Simulation summary

- cubic CsF (100) with a hexagonal Tm (0001) overlayer: r2SCAN+rVV10 with HSE06 band edges (remark: this method failed a lab check: a barrier's change between two metals on one substrate; 4f levels left out) Schottky barrier to the conduction band 0.760 eV, Schottky barrier to the valence band 6.59 eV
- perovskite KTaO₃ (110)/orthorhombic KNbO₃ (010) interface: r2SCAN+rVV10 W_sep 2.67 J m-2, shortest distance across the interface 2.07 Å, interfacial dipole shift 0.152 eV
- cubic SrF₂ (111)/orthorhombic RuGa₂ (001) interface: r2SCAN+rVV10 W_sep 0.438 J m-2, shortest distance across the interface 2.54 Å, interfacial dipole shift -0.899 eV
- Ta2WZn (Fm-3m): DFT-r2SCAN atomic volume 16.5 Å³/atom
- monoclinic HfNF (P2₁/m): DFT-r2SCAN atomic volume 12.4 Å³/atom
- trigonal Cr₄ZnSe₃S (P3̄1m): DFT-r2SCAN density 5.53 g/cm3, decomposition energy ΔEd (compound minus competing phases) 165 meV/atom, atomization energy per atom 3.43 eV per atom, DOS(EF) 0.33 per eV per atom
- trigonal CaO₂H₂ (0001) with a cubic CoSi₂ (111) overlayer: r2SCAN+rVV10 with HSE06 band edges (remark: this method failed a lab check: a barrier's change between two metals on one substrate) Schottky barrier to the conduction band 4.46 eV, Schottky barrier to the valence band 1.68 eV
- fcc Pt (100)/h-YInO₃ (101̄0) interface: r2SCAN+rVV10 shortest distance across the interface 2.05 Å, interfacial dipole shift 1.84 eV
- TaOs4Al3 (P4/mmm): DFT-r2SCAN bulk modulus 271 GPa
- P4/mmm MnPd(110) on I4/mcm CuAl2(110): r2SCAN+rVV10 W_sep 2.91 J m-2, shortest distance across the interface 2.47 Å, contact potential difference Φ(MnPd) − Φ(CuAl₂) -0.361 eV
- Fm-3m SrF2(110) on P-4m2 AlGaAs2(100) [zincblende (110)]: r2SCAN+rVV10 W_sep 1.09 J m-2, shortest distance across the interface 1.81 Å, interfacial dipole shift -3.25 eV
- Si₀.₀₃₁₂₅Ge₀.₉₆₈₇₅/GaAs₀.₇₅Sb₀.₂₅ heterostructure, pseudomorphic on Ge(110): HSE06 with spin–orbit coupling (remark: this method failed a lab check: barrier for electrons) conduction band offset (GaAs₀.₇₅Sb₀.₂₅ relative to Si₀.₀₃₁₂₅Ge₀.₉₆₈₇₅) 0.0572 eV